DFT results

With DFT-r2SCAN, we obtain for the coincidence interface of Mo(110) with N-terminated TiN(111) (14:13 coincidence cell, rotation angle 0.8°, TiN strained by 0.2% and -2.7%) (remark: not checked against measurements; an idealized interface) a work of cleaving inside the Mo, leaving its interfacial layer attached of 5.84 J/m².
With scalar-relativistic LDA, we obtain for an isolated pair of neutral C and Sc atoms (lowest electronic state found, relative to the separate atoms) (remark: not checked against measurements) an interaction energy (0.1 Å apart) of 9313.3 eV, an interaction energy (0.125 Å apart) of 6542.2 eV, an interaction energy (0.15 Å apart) of 4831.1 eV, an interaction energy (0.2 Å apart) of 2862.3 eV, an interaction energy (0.25 Å apart) of 1803.1 eV and an interaction energy (0.3 Å apart) of 1190.9 eV.
With DFT-PBEsol, we obtain for an N vacancy in a TiN(001)/amorphous Ta₂O₅/TiN(001) stack with 5.2 more O per nm² (electrode site coordinated to 6 Ti, 4.3 Å in from interface 1, density per area 8.6×10¹³ cm⁻²) (remark: one site in one model; not checked against measurements) a formation energy at the electrode's Fermi level (against N2 molecules) of 2.88 eV.
With DD-PBE0 on HSE06 geometries, we obtain for interstitial C in zinc-blende GaAs in F-43m (charge +1, spin 1/2, about C2v symmetry, nucleus: Ga with 4 As at 2.43 to 2.46 Å, 3.47 Å from the atom with the most spin, mean of 4 alike) a net spin on the atom (in its Voronoi cell) of 0.030 electrons.
With RPBE, we obtain for Mo on Al's site paired with one Al vacancy in Al5Mo in R-3c (remark: the same calculation in r2SCAN missed its lab check on diffusion in compounds) a migration barrier (in the basal plane) of 1.54 eV, an activation energy of diffusion, formation plus migration (in the basal plane, stoichiometric crystal at 300 °C) of 4.49 eV, a migration barrier counted from the lowest metastable state on its path (in the basal plane) of 1.18 eV, a migration barrier (along c) of 2.04 eV, an activation energy of diffusion, formation plus migration (along c, stoichiometric crystal at 300 °C) of 4.99 eV and a migration barrier counted from the lowest metastable state on its path (along c) of 1.71 eV.
Calculations on tetrakis(tert-butoxo)hafnium adsorbed on a full inhibitor layer of acetic acid (bound by AcOH + OH* → C2H3O2* + H2O; 3.4 per nm²) on amorphous SiO2 with 4.1 OH per nm² (1.45 nm² cell) with optB88-vdW//r²SCAN+rVV10 (remark: not checked against measurements; one patch of a glass that a learned potential made; the slab has a lower form) yield a molecular adsorption energy (negative if bound) of -1.58 eV.
With DFT-r2SCAN, we obtain for Re at the coincidence interface of Mo(110) with bcc Ta(110) (one solute atom per 0.63 nm², matched at 9:8 surface cells, rotated by 19.5°, Ta strained by 1.1% and 1.1%) (remark: this method missed its lab check; an idealized interface, with no sites tried inside the Ta; an atom of the conductor has entered the other material) a Rice-Wang change in the work of separation per solute atom (negative if embrittling) (solute on the Ta fracture surface) of 0.27 eV and a change in the work of separation per area (solute on the Ta fracture surface) of 0.07 J/m².
Calculations on a Ga atom (bonded to 4 O; to 5 O without the defect; 2.03 Å from the defect) at an O vacancy (charge 0; the missing O was bonded to 3 In and 1 Ga; nearest metals In at 2.0 Å, Ga at 2.0 Å, In at 2.2 Å, In at 2.5 Å and Zn at 3.5 Å) in amorphous InGaZnO4 of low density (4.75 g/cm³) with HSE06 on r²SCAN geometries (remark: such values missed their lab check; a learned potential made the glass) yield a quadrupole coupling C_Q of ⁷¹Ga of 11.7 MHz.
Calculations on gaseous Mo(EtCp)(CO)(NO) (name: carbonyl(ethylcyclopentadienyl)(nitrosyl)molybdenum) with ωB97M-V//ωB97X-D3(BJ) yield a change in the cation's energy on relaxing from the neutral's geometry of -0.42 eV and a change in the anion's energy on relaxing from the neutral's geometry of -0.29 eV.
Calculations on CH₃C(C)CH adsorbed on the Si-terminated TaSi₂(101̄2) surface with optB88-vdW//rev-vdW-DF2 (remark: the same calculation in rev-vdW-DF2 missed its lab check) yield a formation energy (against CH4(g) and H2(g)) of 2.94 eV.
Calculations on Pt_Zn in B4 zinc oxide (charge +2, spin 1, about C3v symmetry, nucleus: Pt with 5 O at 2.00 to 2.03 Å, part of the defect and with the most spin) with PBEsol on HSE06 geometries (remark: transition-metal guests' couplings missed their lab check; the ground state is unsure; the orbital term is left out, and may be large) yield an axial ¹⁹⁵Pt hyperfine coupling b (A∥ = a + 2b) of -242 MHz.
With scalar-relativistic PBE0, we obtain for an isolated neutral Ca–Pd atom pair (lowest state found, impact parameter b = 0, vs. Ecm) (remark: not checked against measurements) a distance of closest approach (at 1000 eV) of 0.586 Å and a distance of closest approach (at 3000 eV) of 0.4003 Å.
Calculations on the reaction B(CH3)3(g) → B(CH3)2* + CH3* (dissociative adsorption) at two bonded surface atoms (bare Si and bare Si) on otherwise H-passivated Si(110) surface (1.25 nm² surface cell) with r²SCAN+rVV10 yield a B-Si distance at the transition state (a bond that the reaction forms) of 2.22 Å, a C-Si distance at the transition state (a bond that the reaction forms) of 2.29 Å, a B-C distance at the transition state (a bond that the reaction breaks) of 1.71 Å and a lower bound on the transition state's imaginary frequency of 97 cm-1.
With RPBE ΔSCF on r²SCAN+rVV10 geometries, we obtain for a C atom (bonded to 3 H and C) of intact adsorbed Si(nPr)Cl3 on Ru(0001), with a quarter layer of O in hcp hollows (2×2) (coverage 0.99 per nm²) (remark: its lab check passed, but had no case like this; at best metastable, as a reacted form is lower) a core-level C 1s binding energy (from the Fermi level, calibrated to one measured line) of 284.24 eV.
Calculations on a freestanding 0.62 nm (111) film of nickel disilicide in Fm3̄m, cubic (6-atomic-layer slab, both surfaces Si-terminated, unrelaxed spacing of 0.78 Å to the subsurface Ni layer, ordered N adlayer (8 atoms/nm²) on the top surface, T = 300 K, transport along [101̄]) with RPBE on rescaled r²SCAN geometries (remark: not checked against measurements) yield a ballistic conductance per width of 3.43 G₀/nm, a ballistic conductance per cross-sectional area of 0.420 ×10¹⁵ S/m², a ratio to the bulk's ballistic conductance per area of 0.706 and a ratio to the bulk's conductivity (at the same constant relaxation time) of 0.409.
Calculations on an O atom (bonded to 2 In and 1 Ga at 1.90 to 2.09 Å) in amorphous In-Ga oxide (In:Ga = 3:1) (defect-free, quenched sample 2) with LAK on r²SCAN geometries (remark: such values missed their lab check; a learned potential made the glass) yield a quadrupole coupling C_Q of ¹⁷O of 4.99 MHz.
Calculations on the gas-phase dissociative ionization e⁻ + Al(tBu)Cl2 → Al(tBu)Cl + Cl⁺ + 2 e⁻ with CCSD(T)//ωB97X-D3(BJ) (remark: not checked against measurements) yield a thermochemical threshold energy at 0 K of 17.95 eV.
Calculations on an isolated neutral Sc–Y atom pair (lowest-energy state found, classical scattering from the repulsive branch, as a function of c.m. collision energy) with scalar-relativistic MP2 (remark: not checked against measurements) yield a momentum-transfer cross section (at 100 eV) of 4.15 Å², a momentum-transfer cross section (at 300 eV) of 2.51 Å² and a momentum-transfer cross section (at 1000 eV) of 1.29 Å².
Calculations on gaseous SnI3 (name: tin triiodide) with binary-encounter-Bethe (BEB) theory on Hartree-Fock orbitals with an ωB97M-V threshold (remark: not checked against measurements) yield a total electron-impact ionization cross section at 70 eV of 18.7 Å², a total electron-impact ionization cross section at 100 eV of 17.0 Å², a total electron-impact ionization cross section at 200 eV of 12.1 Å², a total electron-impact ionization cross section at 500 eV of 6.57 Å² and a total electron-impact ionization cross section at 1000 eV of 3.85 Å².
With PBE0-D3(BJ), we obtain for the gas-phase reaction Hf(OMe)3(OiPr) → Hf(OH)(OMe)3 + propene a magnitude of the transition state's imaginary frequency of 1821 cm-1, a C-H distance in the transition state (breaking bond) of 1.314 Å, a O-C distance in the transition state (breaking bond) of 2.013 Å and a O-H distance in the transition state (forming bond) of 1.342 Å.
With HSE06+rVV10 on r²SCAN+rVV10 geometries, we obtain for Ti adatom on free-standing 1H-WSe₂ monolayer with a WSe_3 vacancy cut from the upper face, one W removed with three of its Se neighbours (adsorption from the upper side, 77 sheet atoms per supercell) a highest filled level relative to the vacuum (on the atom's side) of -5.48 eV and a lowest empty level relative to the vacuum (on the atom's side) of -4.58 eV.
With DFT-HSE06, we obtain for S_O in α-aluminum oxide in R3̄c, rhombohedral (total magnetic moment 1 μB for q = +3 and 0 μB for q = +2, metastable configuration at q = +3) (remark: one charge is never the lowest (negative U); such energies were too low in their lab check) a vertical emission energy if radiative (electron capture at charge +3) of 5.79 eV and a vertical photoionization energy (hole release from charge +3) of 2.32 eV.
Calculations on Si (Fd-3m) with Tl on 1.56% of the Si sites (7.7×10²⁰ cm⁻³) (periodic array of neutral dopants, at the undoped r2SCAN lattice, no spin-orbit coupling) with DFT-r2SCAN (remark: not checked against measurements) yield a Fermi level below the valence band edge of 0.229 eV and a Fermi level below the conduction band edge of 0.821 eV.
With DD-PBE0, we obtain for O at an interstitial site in amorphous In-Ga oxide (In:Ga = 1:5 at. ratio) (peroxide dumbbell when relaxed at charge 0, O–Ga 1.88 Å and O–In 2.13 Å at one end, O–Ga 1.96/1.98 Å at the other) (remark: a learned potential made the glass; not checked against measurements, and a related check on crystals missed; a single hole may be bound too weakly; one site in one model) a transition level below conduction band (0/-1) of 1.68 eV, a transition level below conduction band (-1/-2) of 1.90 eV, a transition level above valence band (0/-1) of 2.69 eV and a transition level above valence band (-1/-2) of 2.48 eV.